Calculated properties

compound & space group & theory & result \\
\hline
La2MgIrO6 & R-3 & r²SCAN & average partial charge on lanthanum by Bader partitioning 2.14 e; average partial charge on magnesium by Bader partitioning 1.76 e; average partial charge on iridium by Bader partitioning 1.71 e; average partial charge on oxygen by Bader partitioning -1.29 e \\
C$_{17}$H$_{15}$ClO$_2$S & P$\bar{1}$, #2 & r²SCAN+rVV10 & splitting of the top two valence bands 0.07 eV \\
Mg$_8$Pd$_2$Au & Immm, #71 & r²SCAN & distance between the nearest magnesium and palladium atoms 2.77 Å; distance between the nearest magnesium and gold atoms 2.88 Å \\
CaAg$_2$Au$_4$Ga & R$\bar{3}$m, #166 & r²SCAN & distance between the nearest gold and gallium atoms 2.55 Å; distance between the nearest silver and gold atoms 2.78 Å; distance between the nearest calcium and gold atoms 3.02 Å \\
Pd4Cu5As & C2/m & r²SCAN & 400–700 nm absorption cross section per volume of a sphere in water in the small-particle limit 20 μm²/μm³; 700–1350 nm absorption cross section per volume of a sphere in water in the small-particle limit 4.5 μm²/μm³ \\
Sc$_4$Rh$_5$In & P4/mmm, #123 & r²SCAN & g(E$_F$) 0.22 per eV per atom \\
ZrV$_2$Ru$_3$ & P4/mmm, #123 & r²SCAN & plasma frequency 3.91 eV; square root of the mean-square Fermi velocity 3.38 ×10⁵ m/s; interconnect figure of merit ρλ 12.5 ×10⁻¹⁶ Ω m²; lowest plasma frequency ω$_p$ 3.15 eV; maximum plasma frequency 4.24 eV; ρλ along the most favorable axis 11.2 ×10⁻¹⁶ Ω m² \\
quadruple perovskite Cs$_4$Bi$_2$CdCl$_{12}$ & - & r²SCAN+rVV10 shifted to the HSE06 gap & static refractive index n(0) 1.87; ε$_{inf}$ 3.49; real refractive index (589 nm) 1.92; birefringence Δn at long wavelengths 0.002; optical anisotropy Δn (589 nm) 0.002; Abbe number 22 \\
LaIn$_2$ & P6/mmm, #191 & r²SCAN & cell volume per atom 28 Å3/atom \\
C$_{10}$H$_8$CdN$_2$O$_2$S$_2$ & P2$_1$/c, #14 & r²SCAN+rVV10 & 2p orbital population per C atom (occupied states) 2.7; occupied C 2p band center relative to the valence band maximum -5.38 eV; 2p orbital population per O atom (occupied states) 4.6; occupied O 2p band center relative to the valence band maximum -3.59 eV; 3p orbital population per S atom (occupied states) 4.4; occupied S 3p band center relative to the valence band maximum -1.91 eV \\
RbLuMnS$_3$ & Cmcm, #63 & r²SCAN+rVV10 & E(VB) − E(VB−1) in the spin channel of the valence-band maximum 0.00 eV \\
Ca$_2$Pt$_4$Ga$_3$Si & P$\bar{4}$m2, #115 & r²SCAN & total DOS at the Fermi energy calculated with SOC 0.46 per eV per atom \\
Er$_2$Au$_5$F$_{21}$ & P$\bar{1}$, #2 & r²SCAN & 5d orbital population per Er atom (occupied states) 0.9; occupied Er 5d band center relative to the valence band maximum -3.89 eV; 5d orbital population per Au atom (occupied states) 8.6; occupied Au 5d band center relative to the valence band maximum -2.74 eV; 2p orbital population per F atom (occupied states) 5.5; occupied F 2p band center relative to the valence band maximum -2.88 eV \\
Au$_5$Zn$_2$Al$_2$ & C2/m, #12 & r²SCAN & cell volume per atom 17 Å3/atom \\
MgPt$_5$Sn & P4/mmm, #123 & r²SCAN & cell volume per atom 17 Å3/atom \\
Ba$_2$Cu$_3$InGe$_4$ & P$\bar{4}$m2, #115 & r²SCAN & g(E$_F$) 0.34 per eV per atom \\